First-principles data

Formula	Symmetry	System	Method	Remark	Result
Au-Al compound AuAl8	I4/mmm, no. 139	(001) surface, film thickness 8.0 Å	HSE06 hybrid DFT	-	average DOS within approximately ±0.2 eV of the Fermi level 0.358 states/eV per atom
HfZrAsP	R3m	neutral Zr vacancy, 28-atom cell	MS0	-	average DOS within approximately ±0.4 eV of the Fermi level 0.310 states/eV per atom
Ca6VS7O	I4mm	-	r2SCAN meta-GGA	doubtful: it includes the strain energy of another functional's geometry	mixing energy relative to Ca6VO8 and Ca6VS8 in the Fm-3m structure 1.320 meV/atom
manganese disilicide (MnSi2)	-	(001) slab, ~15 Å thick, outermost Si replaced by Au	r2SCAN meta-GGA	-	net magnetization 0.57 μB/atom
indium gold arsenide (InAuAs2)	C2/m, no. 12	(010) surface, film thickness 5.5 Å	HISS	-	E_vac − E_F 3.88 eV
strontium gallium silicide (SrGaSi)	I4_1md, no. 109	Y(Sr), 1-in-10 replacement	r2SCAN meta-GGA	-	average DOS within approximately ±0.4 eV of the Fermi level 0.350 states/eV per atom
CN4Nb2Ti3	I4mm, no. 107	-	DFT (PBEsol)	-	average DOS within approximately ±0.4 eV of the Fermi level 0.393 states/eV per atom
copper tungsten oxide (Cu2WO5)	C2/m, no. 12	S(O) (4-fold site), 1-in-20 replacement	r2SCAN meta-GGA	doubtful	total magnetic moment per cell 8 μ_B
Zr3VSe8	R-3m	sheet, 2 layers	rVV10	-	nearest-neighbor distance averaged over all atoms 2.639 angstrom; vertical distance between the top and bottom atoms 9.644 angstrom; mean layer spacing 6.345 angstrom
In-Ga compound InGa3	-	(100) slab, thickness ≈ 8 Å, indexed as {110} in the underlying tetragonal cell	HISS	-	average DOS within approximately ±0.2 eV of the Fermi level 0.307 states/eV per atom
AsIn5Sb4	C2/m, no. 12	In(Sb) (q = 0) (site 1 of 2), 30-atom supercell, elemental reference states	SOGGA	doubtful: it includes the strain energy of another functional's geometry	ΔE_f 0.05 eV
Sr-Au-Sn compound Sr3Au2Sn2	C2/m, no. 12	(001) surface, film thickness 22.7 Å	r2SCAN meta-GGA	-	E_vac − E_F 3.34 eV
La-Sc-Zn compound LaSc3Zn4	P4/mmm, no. 123	Hf(Sc) (site 2 of 3), 1-in-12 replacement	r²SCAN+D3(BJ)	-	average DOS within approximately ±0.4 eV of the Fermi level 0.825 states/eV per atom
Ti-Al compound Ti2Al3	-	(100) slab, around 8 Å thick, {110} surface in the parent cubic setting, substitutional Mg on the outermost Al sites	DFT (PBEsol)	-	E_vac − E_F 3.46 eV
Zr-Ta-Ru compound ZrTaRu	-	(110) slab, around 11 Å in thickness	HSE12s	-	computed electronic band gap 0.00 eV
Sc-Co-Cu-In compound ScCoCuIn	F-43m, no. 216	(110) surface, film thickness 6.6 Å	HSE06 hybrid DFT	doubtful: it includes the strain energy of another functional's geometry	surface energy γ 1.54 J/m²